Q: What does a photodiode's simulation (drift-diffusion, with HSE06's gap and AMSET on r²SCAN's bands) give for Ca₃Ga₃N₅ [P-1, #2]?
A: The bandwidth-efficiency product is 0.00 GHz and the quantum efficiency under 470 nm illumination is 0.00 %.

Q: What does a photodiode's simulation (drift-diffusion, with HSE06's gap and AMSET on r²SCAN's bands) give for SrCaYBiO₆ [P-1, #2]?
A: The bandwidth-efficiency product is 0.00 GHz and the quantum efficiency under 355 nm illumination is 0.00 %.